Calculated properties

formula & symmetry & system & theory & remark & result \\
\hline
one HF molecule on free-standing monolayer 1H-WSe2 with two Se vacancies, one in each face and as close as they can be & - & dissociated and chemisorbed & r²SCAN+rVV10 & one such state, which may not be the lowest & largest displacement of an atom of the sheet 0.25 Å; net spin moment 0.00 μB \\
monoclinic hafnium oxide & P2$_{1}$/c, no. 14 & interstitial N atom, charge -1, on the O site with 3 Hf at 2.04 to 2.14 Å, atom: N with 1 O at 1.51 Å and 3 Hf at 2.09 to 2.15 Å, part of the defect & PBEsol ΔSCF on r²SCAN geometries & such values missed their lab check & core-level N 1s binding-energy shift (relative to N on O's site at charge -1) 1.98 eV \\